Calculated properties

compound & space group & theory & result \\
\hline
tetragonal VZnAl$_{2}$ intermetallic & P4/mmm & DFT (r2SCAN) & bulk modulus B 131 GPa \\
orthorhombic Cr$_{2}$O$_{3}$F$_{3}$ & Fdd2 & r2SCAN+rVV10 & maximum on-site magnetic moment 1.48 Bohr magnetons; magnetisation μ$_{0M}$ 0.37 T; min(E$_{non}$-FM) − E$_{FM}$ 95 meV per magnetic atom \\
trigonal nickel manganese oxide (Ni$_{2}$MnO$_{3}$) & P-3m1 & r2SCAN+U & calculated density 6.29 g/cm³; E$_{hull}$ (compound itself excluded from the hull) 12 meV atom⁻¹ \\
ScRhF6 & R-3 & DFT (r2SCAN) & shear modulus G 30 GPa; elastic modulus (E) 65 GPa \\